DFT results

## Mo5CuAl2 [P-4m2, no. 115]
HSE06 hybrid DFT results
remark: doubtful: it includes the strain energy of another functional's geometry
formation energy: 0.0 eV/atom

## In4GaAsSb4 [R3m, no. 160]
BEEF-vdW results
remark: doubtful: it includes the strain energy of another functional's geometry
formation energy: -0.1 eV/atom

## CsZnP [P6_3/mmc, no. 194]
DFT-LDA results
remark: doubtful: it includes the strain energy of another functional's geometry
formation energy: -0.4 eV/atom

## IrSi2 [I4/mcm, no. 140]
r2SCAN+rVV10 results
formation energy: -0.3 eV/atom

## Pd3AlGa2O6 [C2/m]
r2SCAN meta-GGA results
formation energy: -1.7 eV/atom

## CuIn4AlSe8 [P-42m, no. 111]
DFT-LDA results
formation energy: -0.5 eV/atom

## Hf2Zr2CN3 [P4mm]
r2SCAN meta-GGA results
formation energy: -1.7 eV/atom

## GeHgS2 [P-3m1, no. 164]
DFT (PBEsol) results
formation energy: -0.2 eV/atom

## Sn2InN [R3m]
LAK results
remark: doubtful: it includes the strain energy of another functional's geometry
formation energy: 0.4 eV/atom

## ZnIn2GeN4 [I-42m, no. 121]
HSE06 hybrid DFT results
formation energy: 0.0 eV/atom

## Ba2TiNbO6 [Fm-3m, no. 225]
MACE-MPA-0 (machine-learned potential) results
formation energy: -3.1 eV/atom

## Tl4InBr3I2 [C2/m, no. 12]
rev-vdW-DF2 results
formation energy: -0.9 eV/atom

## Sc2NiGa3 [P3m1]
MACE-MPA-0 (machine-learned potential) results
formation energy: -0.6 eV/atom

## SnMoS4 [Cm, no. 8]
r2SCAN meta-GGA results
remark: doubtful: it includes the strain energy of another functional's geometry
formation energy: -0.4 eV/atom

## ordered In0.6Al0.4As [I-4m2, no. 119]
PBEsol+D3 results
remark: doubtful: it includes the strain energy of another functional's geometry
formation energy: -0.3 eV/atom

## Na2CdSnBr6 [R3]
vdW-DF3-opt1 results
formation energy: -1.4 eV/atom

## Cd3ZnS3Se [Pm]
MACE-MPA-0 (machine-learned potential) results
formation energy: -0.7 eV/atom

## W4C3 [R3m, no. 160]
BEEF-vdW results
remark: doubtful: it includes the strain energy of another functional's geometry
formation energy: 0.1 eV/atom

## A15-type V3Ge
rSCAN results
formation energy: -0.4 eV/atom
measured: formation enthalpy = -141.2 kJ/mol (cubic, 298 K)

## AgCuSi [F-43m, no. 216]
SevenNet-l3i5 (machine-learned potential) results
formation energy: 0.2 eV/atom

## La3CaMg2 [P4/mmm, no. 123]
vdW-DF3-opt1 results
remark: doubtful: it includes the strain energy of another functional's geometry
formation energy: 0.0 eV/atom

## SrCdOSe [P6_3mc, no. 186]
MACE-MPA-0 (machine-learned potential) results
formation energy: -1.7 eV/atom

## Nb2O2IBr3 [P1, no. 1]
rVV10 results
formation energy: -1.8 eV/atom

## TiVGe [P4/nmm]
r2SCAN+rVV10 results
formation energy: -0.6 eV/atom

## Pb5SSeTe3 [R3m, no. 160]
HSE06 hybrid DFT results
formation energy: -0.3 eV/atom

## NiSi2 (nickel disilicide) [Fm-3m, no. 225]
vdW-DF-C09 results
formation energy: -0.4 eV/atom
measured: formation enthalpy = -20.85 kcal/mol (298 K)

## V3Al [P4/mmm, no. 123]
r2SCAN+SOC results
formation energy: -0.2 eV/atom

## TaV3CN [Imm2, no. 44]
HSE06 hybrid DFT results
remark: doubtful: it includes the strain energy of another functional's geometry
formation energy: -0.7 eV/atom

## W3Cr5 [P4/mmm, no. 123]
optB88-vdW results
formation energy: 0.1 eV/atom

## YZnAsS [R-3m, no. 166]
HSE06+D3(BJ) results
formation energy: -1.4 eV/atom

## AgAlC4N4 [P-43m, no. 215]
PET-OMat-S (machine-learned potential) results
formation energy: 0.2 eV/atom

## hexagonal YPdAl [P-62m, no. 189]
r2SCAN meta-GGA results
formation energy: -0.9 eV/atom